2×1-reconstructed Si(100) with both atoms of each dimer terminated by one H apiece, GeH4 adsorbed, A = 1.18 nm² per cell by r2SCAN+rVV10 -> shortest germanium–hydrogen distance, from the molecule to the surface 3.04 angstrom